Computed values

WC predicts that tetragonal Ni₃Pt₃CoMn (P4̄m2) ((001) biaxial strain, ε = -0.75%) has a near-Fermi-level density of states (DOS, window half-width ≈ 0.2 eV) of 1.292 states/eV per atom, a degree of spin polarisation around EF of -50.98 % and a maximum local spin moment of 3.034 μB. LDA gives monoclinic PtZrS₂Se₂ (P2/m) (remark: doubtful: it includes the strain energy of another functional's geometry) a formation energy per atom of -0.97 eV/atom.